PBEsol run on GaScSi₂O₇ in C2 finished: mean electron effective mass = 0.63 electron masses
PBEsol run on TiSi₂C₃ in Cmc2₁ finished: mean electron effective mass = 0.53 electron masses
PBE run on Sn₅S₉Se, two-dimensional crystal (remark: doubtful) finished: mean electron effective mass = 0.37 electron masses
r2SCAN+D4 run on Al₂Ga₂P₃As in Pm finished: mean electron effective mass = 0.30 electron masses
PBE run on Al₂PAs in R3m finished: mean electron effective mass = 0.33 electron masses
PBEsol run on GaBP₂ in P3m1 (remark: doubtful: the gap is so narrow that the bands may be inverted) finished: mean electron effective mass = 0.32 electron masses
LDA run on CsMnI3 in P63/mmc (remark: doubtful) finished: mean electron effective mass = 1.66 electron masses
vdW-DF-cx run on Cd₂I₃Cl in R3̄m finished: mean electron effective mass = 0.42 electron masses
PBE+D3 run on Bi₄PO₄I in C2/m (remark: doubtful: the gap is so narrow that the bands may be inverted) finished: mean electron effective mass = 0.13 electron masses
GLLB-SC run on cubic perovskite CaSnO3 in Pm-3m finished: mean electron effective mass = 0.27 electron masses
PBE run on Sr₂ZrTiO₆ in I4/m, (110)-plane biaxial strain: +1.5% (remark: doubtful: the result may have an error that comes from the set-up or the analysis) finished: mean electron effective mass = 0.79 electron masses
PBE run on LaScO3 in R-3c, at 6 GPa finished: mean electron effective mass = 1.09 electron masses
WC run on KYZr₂O₆ in P4/mmm finished: mean electron effective mass = 0.50 electron masses
PW91 run on Li2AgCl3 in Immm, +0.8% biaxial strain in the (100) plane finished: mean electron effective mass = 0.44 electron masses
vdW-DF2 run on NaAgLi₂H₈N₄ in C2, [001] axis strained by +3.6%, remaining dimensions unchanged finished: mean electron effective mass = 0.56 electron masses
revPBE run on delafossite CuAlO2 in R-3m finished: mean electron effective mass = 0.69 electron masses
PBE run on trirutile ZnTa₂O₆ finished: mean electron effective mass = 0.95 electron masses
r²SCAN run on ScLaInAlO6 in R3 finished: mean electron effective mass = 0.47 electron masses
PBEsol run on ZrO₂ in Pca2₁, (001)-plane biaxial strain: -3% finished: mean electron effective mass = 1.05 electron masses
PBEsol run on Bi₄NO₄Br in C2/m finished: mean electron effective mass = 0.26 electron masses
r2SCAN+D3(BJ) run on GeBr4 in P-43m, +4.5% biaxial strain in the (001) plane (remark: doubtful) finished: mean electron effective mass = 0.66 electron masses
PBEsol run on Mg₂ScNbO₆ in Pmm2 finished: mean electron effective mass = 0.48 electron masses
PBE run on TiTeO₄ in Cmmm, lattice parameters set to HfTeO₄ values finished: mean electron effective mass = 0.49 electron masses
PBEsol run on MgZnO₂ in R3̄m finished: mean electron effective mass = 0.26 electron masses